Crystal; Space group; Theory; Atomic volume [A^3/atom]
trigonal MgBe₂Ti₄N₆; P3m1; r²SCAN; 8.9
tetragonal Pt₂ThSe₄; P4₂/mmc; r²SCAN; 24.5
trigonal ZnTiN₂; P3m1; PBEsol; 10.4
monoclinic ZrMo₆O₂₀; C2; rev-vdW-DF2; 14.4
MnCo2; I4/mmm; r²SCAN; 11.8
monoclinic Ba₂AuO₃; C2/m; r2SCAN+rVV10; 18.4
triclinic CsLiGa₂S₂Cl₄; P1; HSEsol; 26.4
Al2SiSe; I-42d; r²SCAN; 23.4
2H-MoSe₂; -; r2SCAN+rVV10; 20.9
monoclinic Ni₂VO₄F; P2₁/c; r2SCAN+U; 12.7
monoclinic Li₃UF₆; P2₁/m; r2SCAN+U; 10.6
rhombohedral ThV(BO₃)₂; R3̄; r2SCAN+U; 11.5
tetragonal Cs₂MgHfO₄; I4̄; PBE0; 20.4
Nd7ThB48; I4/mmm; r²SCAN; 10.0
CsGaSb2; Pna21; r2SCAN+rVV10; 37.5
tetragonal KBa₄Be₄Nb₂O₆(BO₃)₄ICl₂; P4₂nm; r²SCAN; 14.9
cubic Sc₄Ir₈Al₃Si; Pm3̄m; r²SCAN; 14.8
cubic ThN₂; Pa3̄; r²SCAN; 14.9
tetragonal NaInPb₂; P4/mmm; r²SCAN; 27.9
trigonal HfW₂₄O₅₀; P3; r²SCAN; 10.9
orthorhombic Sr₂HfTe₄; Pbam; r2SCAN+rVV10; 34.6
tetragonal BiZnAlS₄; P4/nnc; r2SCAN+rVV10; 21.3
hexagonal InTa₇O₁₉; P6̄c2; HSE06; 12.2
cubic LuHfRhIr; F4̄3m; LDA; 17.0